Computed values

K$_{3}$Ta$_{2}$NbO$_{9}$ (space group P$\bar{3}$m1) / DFT (PBE) (remark: doubtful) / hole mass (harmonic mean over directions): 1.527 m_e
Na$_{6}$O$_{2}$BrI (space group P4/mmm) / DFT-LDA / hole mass (harmonic mean over directions): 1.227 m_e